Simulation summary

We ran r2SCAN+SOC on holes in GeTe [Pnma] (remark: The undoped crystal's own electrons and holes change the coefficient by 10 μV/K or more up to 10¹⁹ per cm³ at 600 K and up to 10²⁰ at 900 K, and the second set's often at heavier doping and lower temperature too. Those values, of which some even have their sign reversed, hang on the gap, and on giving electrons and holes the same relaxation time. r2SCAN usually makes a gap too narrow. HSE06 gives these bands a gap of 0.48 eV) and found that its thermoelectric power at 300 K and a carrier density of 1e+18 cm⁻³ is 411 uV/K, its thermoelectric power at 300 K and a carrier density of 1e+19 cm⁻³ is 227 uV/K, its thermoelectric power at 300 K and a carrier density of 1e+20 cm⁻³ is 84 uV/K and its thermoelectric power at 300 K and a carrier density of 1e+21 cm⁻³ is 29 uV/K.
When electrons in CaZn2As2 [P-3m1] is calculated with HSE06+SOC, the thermoelectric power at 900 K and a carrier density of 1e+18 cm⁻³ is -654 uV/K, the thermoelectric power at 900 K and a carrier density of 1e+19 cm⁻³ is -457 uV/K, the thermoelectric power at 900 K and a carrier density of 1e+20 cm⁻³ is -263 uV/K and the thermoelectric power at 900 K and a carrier density of 1e+21 cm⁻³ is -97 uV/K.